Formula; Case; Method; Remark; O 1s core-level binding energy shift relative to the O average in the defect-free film [eV]
amorphous In-Zn oxide (In:Zn = 1:5); "O atom (of a hydroxyl; neighbours Zn at 2.01 Å (which has 4 O), Zn at 2.06 Å (4 O), In at 2.17 Å (5 O); H at 0.999 Å; 1.0 Å from the defect) at an O vacancy holding two H (charge +2; as one H on metal and a hydroxyl; the missing O was bonded to 4 Zn; nearest metals Zn at 1.9 Å, Zn at 2.0 Å, Zn at 2.2 Å, Zn at 2.4 Å and Zn at 2.7 Å)"; LAK ΔSCF on r2SCAN geometries; "a learned potential made the glass; without the cell's charged background, about 0.2 eV higher per unit of positive charge"; 1.64